Computed values

crystal	case	method	remark	result
pre-reaction complex of the gas-phase ligand exchange SiH2I2 + AlCl3 → SiHClI2 + AlHCl2	multiplicity = 1	ωB97M-V//ωB97X-D3(BJ)	not checked against measurements	enthalpy at 298 K relative to the separated reactants -44.6 kJ/mol
Si(100)-(2×1), with one Cl on each dimer atom	N atom (in C2H6N; bonded to 2 C, and to Si of the surface; N-C 1.48 to 1.49 Å, N-surface Si 1.82 Å) of reacted Sn(NMe2)4 (split into C4H12Cl2N2Sn (with Cl2 from the slab, with no bond to the surface) and 2 × C2H6N (on Si)), coverage 0.85 per nm²	r2SCAN ΔSCF on r2SCAN+rVV10 geometries	its lab check passed, but had no case like this; other products may be lower	core-level N 1s binding energy (from the vacuum level of the adsorbate-free surface, calibrated to one measured line) 404.11 eV
gaseous MoOCl3	-	PBE0-D3(BJ)	-	dipole moment 0.84 D; HOMO energy -7.22 eV; calculated HOMO-LUMO gap 2.99 eV; zero-point energy 18.0 kJ/mol; standard entropy at 298 K 374 J/(mol K); harmonic wavenumber of the strongest infrared band 435 cm-1
substitutional Cl at the S site in a freestanding 2H-WS2 monolayer under a compressive biaxial strain of 2%	-	r2SCAN+rVV10	a lower bound, as the guest's own compounds aren't counted; not checked against measurements	formation energy when neutral (W-rich, with Cl from Cl2 gas) 0.25 eV; formation energy when neutral (S-rich, with Cl from Cl2 gas) 1.51 eV
trigonal LiNbO3	interstitial Si atom	DD-RSH-CAM	a lower state may be missing; the guest may have taken a host atom's site; this method missed its lab check	transition level above valence band (+4/+2) 4.78 eV; transition level below conduction band (+4/+2) 1.51 eV
Ne + Cu system (two neutral atoms in free space)	copper projectile, neon target at rest, energies in the laboratory system, classical scattering by the repulsive branch of the lowest state identified	scalar-relativistic r2SCAN	not checked against measurements	nuclear stopping cross section (at 415 eV) 390 eV Å²; nuclear stopping cross section (at 1245 eV) 671 eV Å²; nuclear stopping cross section (at 4149 eV) 1060 eV Å²; nuclear stopping cross section (at 12447 eV) 1470 eV Å²
amorphous SiO2 with 4.1 OH per 100 Å² of surface	reaction O-H* + HfCp2Cl2 → O-Hf(C5H5)Cl2* + CpH (HfCp2Cl2 = dichlorobis(cyclopentadienyl)hafnium) at a full inhibitor layer of acetic acid (bound by AcOH + OH* → C2H3O2* + H2O; 3.4 per nm²), surface cell area 1.45 nm²	rev-vdW-DF2//r2SCAN+rVV10	not checked against measurements; a spectator ligand has slipped on or left its metal; one patch of a glass that a learned potential made; the slab has a lower form	transition-state energy (relative to the separated reactants) 2.59 eV; activation barrier (from the adsorbed state) 3.44 eV; shift of the transition-state energy by the inhibitor (inhibited less uninhibited surface, each at its best site) 2.38 eV; reaction energy (from the separated reactants to the adsorbed products) 1.39 eV
YAG (Y3Al5O12)	N at the O position	DFT-HSE06	-	distance from the N atom to its nearest neighbour, Al (charge 0) 1.84 Å; displacement of the N atom from the lattice site (charge 0) 0.09 Å
the reaction CCHCHC* → 2 CHC* on Ni(111)	-	harmonic transition-state theory on r2SCAN+rVV10//rev-vdW-DF2	the same calculation in rev-vdW-DF2 missed its lab check on barriers	log10 of the forward rate constant in s⁻¹ (200 °C) 0.2; log10 of the forward rate constant in s⁻¹ (300 °C) 2.5; log10 of the forward rate constant in s⁻¹ (400 °C) 4.2; log10 of the backward rate constant in s⁻¹ (300 °C, per site at unit coverages) 3.1
amorphous In-Ga-Zn oxide (In:Ga:Zn = 1:3:6)	O atom (bonded to 1 Ga and 3 Zn; 2.83 Å from the defect) at interstitial H (charge -1; as H on metal; nearest metals Ga at 1.6 Å, Ga at 2.3 Å, Zn at 2.6 Å, Zn at 3.1 Å and Zn at 3.3 Å)	HSE06 on r2SCAN geometries	such values missed their lab check; a learned potential made the glass; usually not the lowest form at this charge; the sign means little, as η is near 1	quadrupole coupling C_Q of ¹⁷O -1.82 MHz
V_O near the a-Al2O3/a-In3GaZn2O8 interface	5.1 Å into the amorphous Al2O3 from interface 2, total charge 0, reaction: the O vacancy + H2 → 2 H on its cations	r2SCAN+rVV10	one path at one site in one model; not checked against measurements	energy of the initial state relative to the neutral site alone and H2 in the gas 0.62 eV; energy of the transition state relative to the neutral site alone and H2 in the gas 1.54 eV; energy of the final state relative to the neutral site alone and H2 in the gas -0.02 eV
amorphous HfO2 with 6.7 OH per nm²	reaction O-H* + Hf(NEtMe)4 → O-Hf(NEtMe)3* + HNEtMe (Hf(NEtMe)4 = tetrakis(ethylmethylamido)hafnium) at a full inhibitor layer of acetylacetone (enol) (bound by Hacac + OH* → C5H7O2* + H2O; 3.3 per nm²), less one molecule per cell,, 1.19 nm² cell, gas at 10 Pa	transition-state theory on HSE06-D3(BJ)//r2SCAN+rVV10	not checked against measurements; one patch of a glass that a learned potential made; with estimated vibrations	log10 of the reverse rate constant in s⁻¹ (250 °C) 12.8; log10 of the reaction probability per collision (250 °C) -21.2
gas-phase ion-pair process e⁻ + Ga(SiH3)2 → Ga(SiH3)⁺ + SiH3⁻ + e⁻	-	r2SCAN-D4//ωB97X-D3(BJ)	not checked against measurements	thermochemical threshold energy at 0 K 7.63 eV
a-InZnO (In:Zn = 1:1)	O atom (bonded to 1 In and 3 Zn; 2.73 Å from the defect) at an O vacancy (charge +2; the missing O was bonded to 1 In and 3 Zn; nearest metals Zn at 1.9 Å, In at 2.1 Å, Zn at 2.2 Å, Zn at 3.1 Å and Zn at 3.2 Å)	DFT-r2SCAN	such values missed their lab check; a learned potential made the glass	quadrupole coupling C_Q of ¹⁷O 2.78 MHz; field-gradient asymmetry η 0.57
clean TiN(100) slab	Si atom (bonded to 3 H and Si, and to N of the surface) of intact adsorbed Si2H6, adsorbate coverage of 0.86 per nm²	r2SCAN ΔSCF on r2SCAN+rVV10 geometries	its lab check passed, but had no case like this	core-level Si 2p3/2 binding energy (from the Fermi level, calibrated to one measured line) 101.42 eV
ZrO2 in the polar orthorhombic Pca2_1 structure with Al replacing 3.12% and Sc replacing 3.12% of the cations, charge-balanced by vacancies on 1.56% of the O sites	relaxed lattice parameters and positions (zero stress), one Zr30AlScO63 SQS, no configurational averaging	DFT-PBEsol	-	mean static permittivity (at fixed strain) 27.3; static permittivity along the long axis a (at fixed strain) 23.3; static permittivity along b (at fixed strain) 28.1; static permittivity along the polar axis c (at fixed strain) 30.6
the reaction NO* → N* + O* on Rh(211)	-	RPBE//rev-vdW-DF2	not checked against measurements	reaction energy (each species adsorbed separately) -0.77 eV
aqueous [Co(C2H2N3)(H2O)5]⁺	octahedral, quartet, ligand bound by 1 ring N; ligand, in any protonation state: 1,2,3-triazole	ωB97M-V/SMD//B3LYP-D4 with no outer waters	-	HOMO energy -9.290 eV; LUMO energy (may be a diffuse state) 0.512 eV; continuum solvation energy -328.9 kJ/mol; dipole moment (about the center of mass) 10.74 D
bilayer of H-MoSTe (S-Mo-Te from the bottom) on WSe2 in AbA AbA stacking	stacking written from the bottom layer up, anion sites capitalized, lattice mismatch fully accommodated by strain	DFT (LDA)	not checked against measurements	energy relative to AbA BcB stacking 87.38 meV per unit cell; interlayer spacing between the facing atomic planes 3.687 Å; electrostatic potential step (vacuum above minus below) 1335.7 mV
gas-phase dissociation B(allyl)Cl2 → B(allyl)Cl + Cl	-	B2GP-PLYP-D3(BJ)//ωB97X-D3(BJ)	not checked against measurements	bond dissociation energy at 0 K 4.57 eV
P42/nmc Hf0.5Zr0.5O2 containing 3.12 cation% La, 3.12 cation% Ga and compensating vacancies on 1.56% of O sites	relaxed lattice parameters and positions (zero stress), one Hf15Zr15LaGaO63 SQS, no configurational averaging	r2SCAN+rVV10	-	density 8.146 g/cm³
amorphous In-Ga-Zn oxide (In:Ga:Zn = 1:1:2)	Ga atom (with a share of the trapped electrons; neighbours O at 1.85, 1.90 and 1.93 Å; nearest metal Ga at 2.47 Å; 1.4 Å from the defect) at an O vacancy (charge 0; the missing O was bonded to 2 Ga and 1 Zn; nearest metals Ga at 1.4 Å, Ga at 1.4 Å, Zn at 2.1 Å, In at 3.1 Å and Zn at 3.2 Å)	r2SCAN ΔSCF	not checked against measurements; a learned potential made the glass	core-level Ga 2p binding-energy shift (relative to its element's mean in the defect-free film) -0.45 eV
[Hg(H2O)6]²⁺ + C3H2O4²⁻ = [Hg(C3H3O4)(OH)(H2O)2] + 3 H2O (aqueous)	ligand, in any protonation state: malonate	PBE0-D3(BJ)/SMD//B3LYP-D4 with 12 explicit outer waters	the same calculation in ωB97M-V/SMD missed its lab check; the method's mean absolute error on like measurements is 2.2 log units	log10 of the binding constant at 25 °C 6.2
gas-phase reaction Sc(OAc)3 → Sc(OAc)2 + OAc	-	a collision-limit estimate on ωB97M-V//PBE0-D3(BJ)	not checked against measurements	log10 of an upper bound on the high-pressure rate constant in s⁻¹ (200 °C) -41.6; log10 of an upper bound on the high-pressure rate constant in s⁻¹ (300 °C) -30.8; log10 of an upper bound on the high-pressure rate constant in s⁻¹ (400 °C) -23.2
unfunctionalized (10-10) face of ZnO in the wurtzite structure	surface Zn atom (bonded to 3 O, and to O of the adsorbate; 0.1 Å above the adsorbate-free surface's top heavy atom; one of 2 alike) beside the adsorbed product of the step MoO2Cl* → MoO2* + Cl* (earlier: MoO2Cl2 dissociates at its bond to Cl), adsorbate coverage of 0.75 per nm²	HSE06 ΔSCF on r2SCAN+rVV10 geometries	its lab check passed, but had no case like this; the product may have lower forms	core-level Zn 2p3/2 binding-energy shift (relative to the substrate's own line) -0.10 eV
SiH3SiH2* dissociation into SiH3* and SiH2* on the Co/Si-terminated CoSi2(110) surface	-	harmonic transition-state theory on rev-vdW-DF2	this method missed its lab check on barriers; a bond is so stretched that an adsorbate may be little more than its pieces; the barrier may be far too high, as the path may not begin at the reactant's lowest pose; an earlier saddle may be higher	log10 of the forward rate constant in s⁻¹ (200 °C) 6.9; log10 of the forward rate constant in s⁻¹ (300 °C) 7.9; log10 of the forward rate constant in s⁻¹ (400 °C) 8.6
HfO2 with the monoclinic P21/c structure and 6.25% cationic substitution by Ti	epitaxially strained to the (001) plane of the polar phase at 0% biaxial strain, in its own lowest-energy orientation, single Hf30Ti2O64 SQS	r2SCAN+rVV10	not checked against measurements	mean static permittivity (at fixed strain) 18.6; static permittivity normal to the film (at fixed strain, with its long axis along the film's normal and its twofold axis in the film's plane) 15.3; mean optical permittivity 4.74; lowest principal static permittivity (at fixed strain) 14.8; middle principal static permittivity (at fixed strain) 20.1; highest principal static permittivity (at fixed strain) 20.8
the gas-phase ion-pair formation e⁻ + SiMe2(NH2) → SiMe(NH2)⁺ + CH3⁻ + e⁻	-	PBE0-D3(BJ)//ωB97X-D3(BJ)	not checked against measurements	thermochemical threshold energy at 0 K 10.03 eV
tetragonal SrTiO3	Cu at the Ti position, charge -2, spin 1/2, about C1 symmetry, nucleus: O with 1 Ti at 1.86 Å, 1 Cu at 1.98 Å and 4 Sr at 2.69 to 2.78 Å, 1.98 Å from the atom with the most spin, mean of 2 alike	DD-PBE0 on HSE06 geometries	some of the distortion may be the host's own	isotropic ¹⁷O hyperfine coupling a -50.7 MHz; axial ¹⁷O hyperfine coupling b (A∥ = a + 2b) -11.5 MHz; quadrupole coupling eQVzz/h of ¹⁷O -2.36 MHz; net spin on the atom (in its Voronoi cell) 0.066 electrons
wurtzite AlN with Be on 25% of the cation sites and Sn on 25% of the cation sites	stress-free, one quasi-random Al24Be12Sn12N48 cell, single domain	DFT (LDA)	not checked against measurements	elastic constant C11 320 GPa; elastic constant C12 115 GPa; elastic constant C13 110 GPa; elastic constant C33 321 GPa; elastic constant C44 94 GPa
gas-phase dissociative ionization e⁻ + Mn(MeCp)(CO)3 → Mn(CO)3 + MeCp⁺ + 2 e⁻	-	r2SCAN-D4//ωB97X-D3(BJ)	the double hybrid and the other functionals disagree; a ground state's spin is unsure	thermochemical threshold energy at 0 K 12.65 eV
amorphous InGaZnO_x (In/Ga/Zn molar ratio 1/3/2)	Zn atom (bonded to 4 O; 3.57 Å from the defect) at an O vacancy holding one H (charge +1; as H on metal; the missing O was bonded to 2 Ga and 1 Zn; nearest metals Ga at 1.9 Å, Zn at 1.9 Å, Ga at 2.4 Å, Ga at 3.7 Å and Zn at 3.9 Å)	HSE06 on r2SCAN geometries	such values missed their lab check; a learned potential made the glass	quadrupole coupling C_Q of ⁶⁷Zn -15.5 MHz